{"formula": "a regular C-C bond near the interface of SiO2 on the polar faces of 4H-SiC (model 4)", "case": "1.1 Å into the 4H-SiC from interface 1, the Si face, (0001), of 4H-SiC against SiO2, total charge 0, reaction: C-C + H2O → C-OH + H-C", "xc": "r²SCAN+rVV10", "remark": "one path at one site in one model; not checked against measurements", "energy of the transition state relative to the neutral site alone and H2O in the gas [eV]": 2.96, "energy of the final state relative to the neutral site alone and H2O in the gas [eV]": 1.03}
{"formula": "normal Si-O bond in the near-interface region of SiO2 on the polar faces of Al0.25Ga0.75N", "case": "1.6 Å into the amorphous SiO2 from interface 1, the metal face, (0001), of Al0.25Ga0.75N against SiO2, total charge 0, reaction: Si-O + H2O → Si-OH + H-O", "xc": "HISS", "remark": "one path at one site in one model; may include a change elsewhere in the stack; not checked against measurements", "energy of the transition state relative to the neutral site alone and H2O in the gas [eV]": 0.52, "energy of the final state relative to the neutral site alone and H2O in the gas [eV]": -2.61}
{"formula": "V_O near the GeO2/Ge(001) interface", "case": "1.9 Å into the amorphous GeO2 from interface 1, total charge 0, reaction: Ge-Ge + H2O → Ge-OH + H-Ge", "xc": "HISS", "remark": "one path at one site in one model; may include a change elsewhere in the stack; more than one step, with one saddle converged; not checked against measurements", "energy of the transition state relative to the neutral site alone and H2O in the gas [eV]": 1.75}